Calculated properties

amorphous indium gallium zinc oxide with an atomic ratio of In:Ga:Zn = 3:2:1, O atom (bonded to 3 In at 2.08 to 2.10 Å), defect-free, quenched sample 5 / r2SCAN (remark: such values missed their lab check; a learned potential made the glass) / ¹⁷O NMR quadrupolar coupling parameter C_Q 4.70 MHz / quadrupolar asymmetry parameter ηQ 0.02
amorphous gallium zinc oxide with an atomic Ga:Zn ratio of 5:1, O atom (bonded to 3 Ga; 3.81 Å from the defect) at interstitial H (charge -1; as a hydroxyl; nearest metals Ga at 2.4 Å, Ga at 2.5 Å, Ga at 2.9 Å, Ga at 3.0 Å and Ga at 3.2 Å) / HSE06 on r2SCAN geometries (remark: such values missed their lab check; a learned potential made the glass; metals trap two of the electrons; includes a lasting rearrangement of the glass) / ¹⁷O NMR quadrupolar coupling parameter C_Q 5.09 MHz
amorphous gallium zinc oxide with an atomic Ga:Zn ratio of 2:1, O atom (bonded to 2 Ga and 1 Zn at 1.85 to 1.88 Å) (the lower in coupling of 2 such), defect-free, quenched sample 8 / r2SCAN (remark: such values missed their lab check; a learned potential made the glass) / ¹⁷O NMR quadrupolar coupling parameter C_Q 4.55 MHz / quadrupolar asymmetry parameter ηQ 0.31
amorphous indium gallium zinc oxide with an atomic ratio of In:Ga:Zn = 1:4:1, O atom (bonded to 1 In and 2 Ga at 1.85 to 2.16 Å), defect-free, quenched sample 8 / r2SCAN (remark: such values missed their lab check; a learned potential made the glass) / ¹⁷O NMR quadrupolar coupling parameter C_Q 5.40 MHz / quadrupolar asymmetry parameter ηQ 0.49
amorphous indium gallium zinc oxide with an atomic ratio of In:Ga:Zn = 2:3:1, O atom (of a hydroxyl; neighbours Zn at 1.94 Å (which has 5 O), In at 2.05 Å (6 O), In at 2.52 Å (6 O); H at 1.004 Å; 1.0 Å from the defect) at interstitial H (charge -1; as a hydroxyl; nearest metals Ga at 2.3 Å, Zn at 2.5 Å, In at 2.6 Å, Ga at 3.1 Å and In at 3.1 Å) / HSE06 on r2SCAN geometries (remark: such values missed their lab check; a learned potential made the glass; metals trap two of the electrons, and in HSE06 such forms are almost never as stable as charge +1; includes a lasting rearrangement of the glass; the sign means little, as η is near 1) / ¹⁷O NMR quadrupolar coupling parameter C_Q -4.92 MHz / quadrupolar asymmetry parameter ηQ 0.93
amorphous indium gallium oxide with an atomic In:Ga ratio of 1:5, O atom (bonded to 3 Ga; 2.48 Å from the defect) at an O vacancy holding two H (charge 0; as two H on metals; the missing O was bonded to 1 In and 2 Ga; nearest metals Ga at 2.0 Å, In at 2.0 Å, Ga at 2.4 Å, Ga at 3.0 Å and Ga at 3.2 Å) / LAK on r2SCAN geometries (remark: such values missed their lab check; a learned potential made the glass) / ¹⁷O NMR quadrupolar coupling parameter C_Q 4.00 MHz
amorphous In-Ga oxide (In:Ga = 1:2), O atom (bonded to 3 In and 1 Ga at 1.93 to 2.37 Å), defect-free, quenched sample 4 / r2SCAN (remark: such values missed their lab check; a learned potential made the glass) / ¹⁷O NMR quadrupolar coupling parameter C_Q 2.56 MHz / quadrupolar asymmetry parameter ηQ 0.78
amorphous gallium zinc oxide with an atomic Ga:Zn ratio of 1:2, O atom (bonded to 1 Ga and 3 Zn at 1.81 to 2.10 Å), defect-free, quenched sample 3 / r2SCAN (remark: such values missed their lab check; a learned potential made the glass) / ¹⁷O NMR quadrupolar coupling parameter C_Q 3.33 MHz / quadrupolar asymmetry parameter ηQ 0.86
amorphous-phase Ga2O3, O atom (bonded to 3 Ga; 2.38 Å from the defect) at an O vacancy with one H 2.1 Å away (charge -1; as H on metal; the missing O was bonded to 3 Ga; the metals nearest to the vacant site are Ga at 1.4 Å, Ga at 1.6 Å, Ga at 2.2 Å, Ga at 3.2 Å and Ga at 3.6 Å) / LAK on r2SCAN geometries (remark: such values missed their lab check; a learned potential made the glass; metals trap two of the electrons) / ¹⁷O NMR quadrupolar coupling parameter C_Q 4.50 MHz
amorphous In-Ga-Zn oxide (In:Ga:Zn = 2:1:2), O atom (bonded to 3 In and 1 Zn; 3.21 Å from the defect) (the higher in coupling of 2 such) at an O vacancy with one H 2.2 Å away (charge -1; as H on metal; the missing O was bonded to 2 In and 1 Zn; the metals nearest to the vacant site are Zn at 1.7 Å, In at 2.0 Å, In at 2.4 Å, Zn at 2.9 Å and Ga at 3.5 Å) / r2SCAN (remark: such values missed their lab check; a learned potential made the glass; metals trap two of the electrons, and in HSE06 such forms are almost never as stable as charge +1) / ¹⁷O NMR quadrupolar coupling parameter C_Q 2.72 MHz / quadrupolar asymmetry parameter ηQ 0.14
amorphous In-Zn oxide (In:Zn = 2:1), O atom (bonded to 3 In and 1 Zn; 3.61 Å from the defect) at interstitial H (charge -1; as H on metal; nearest metals In at 1.9 Å, In at 1.9 Å, In at 2.5 Å, In at 3.1 Å and In at 3.4 Å) / HSE06 on r2SCAN geometries (remark: such values missed their lab check; a learned potential made the glass; the structure isn't a minimum in HSE06; usually not the lowest form at this charge; includes a lasting rearrangement of the glass) / ¹⁷O NMR quadrupolar coupling parameter C_Q -2.91 MHz
amorphous In-Ga-Zn oxide (In:Ga:Zn = 10:1:1), O atom (bonded to 3 In and 1 Ga; 3.73 Å from the defect) at an O vacancy (charge +2; the missing O was bonded to 4 In; nearest metals In at 2.1 Å, In at 2.4 Å, In at 2.4 Å, In at 2.7 Å and In at 3.6 Å) / HSE06 on r2SCAN geometries (remark: such values missed their lab check; a learned potential made the glass) / ¹⁷O NMR quadrupolar coupling parameter C_Q 4.05 MHz
amorphous indium gallium zinc oxide with an atomic ratio of In:Ga:Zn = 5:1:3, O atom (bonded to 1 In and 3 Zn; 2.91 Å from the defect) at interstitial H (charge -1; as a hydroxyl; nearest metals Zn at 2.5 Å, Zn at 2.8 Å, In at 2.8 Å, In at 2.8 Å and Zn at 2.8 Å) / HSE06 on r2SCAN geometries (remark: such values missed their lab check; a learned potential made the glass; it may ionize in a larger cell; metals trap two of the electrons, and in HSE06 such forms are almost never as stable as charge +1; includes a lasting rearrangement of the glass) / ¹⁷O NMR quadrupolar coupling parameter C_Q 2.02 MHz
amorphous indium gallium zinc oxide with an atomic ratio of In:Ga:Zn = 1:3:2, O atom (bonded to 1 In, 1 Ga and 2 Zn; 2.97 Å from the defect) at interstitial H (charge +1; as a hydroxyl; nearest metals Zn at 2.3 Å, In at 2.6 Å, Ga at 2.8 Å, Zn at 2.9 Å and Ga at 2.9 Å) / LAK on r2SCAN geometries (remark: such values missed their lab check; a learned potential made the glass; includes a lasting rearrangement of the glass) / ¹⁷O NMR quadrupolar coupling parameter C_Q 2.97 MHz
amorphous indium zinc oxide with an atomic In:Zn ratio of 1:2, O atom (bonded to 1 In and 3 Zn; 3.92 Å from the defect) at interstitial H (charge -1; as a hydroxyl; nearest metals Zn at 2.3 Å, In at 2.4 Å, Zn at 2.5 Å, Zn at 2.6 Å and In at 3.1 Å) / LAK on r2SCAN geometries (remark: such values missed their lab check; a learned potential made the glass; it may ionize in a larger cell; metals trap two of the electrons, and in HSE06 such forms are almost never as stable as charge +1; includes a lasting rearrangement of the glass; the sign means little, as η is near 1) / ¹⁷O NMR quadrupolar coupling parameter C_Q 2.91 MHz
amorphous indium gallium zinc oxide with an atomic ratio of In:Ga:Zn = 1:2:1, O atom (bonded to 1 Ga and 3 Zn at 1.88 to 2.11 Å), defect-free, quenched sample 6 / r2SCAN (remark: such values missed their lab check; a learned potential made the glass) / ¹⁷O NMR quadrupolar coupling parameter C_Q 4.91 MHz / quadrupolar asymmetry parameter ηQ 0.66